Calculated properties

Mg14HfAl in No. 38 by r²SCAN -> reflectance (450 nm) 79 %, reflectance (550 nm) 79 %, reflectance (633 nm) 80 %, reflectance (650 nm) 80 %
SrIn2As2 in No. 194 by r2SCAN+rVV10 -> hydrostatic bulk modulus 52.5 GPa
MgRu4Sn3 in I4/mmm by r²SCAN -> resistivity times mean free path along worst axis 14.9 ×10⁻¹⁶ Ω m²
ScIr3B in No. 221 by r²SCAN -> absorption of a small sphere in water (400 to 700 nm) 7.5 μm²/μm³, absorption of a small sphere in water (700 to 1350 nm) 4.6 μm²/μm³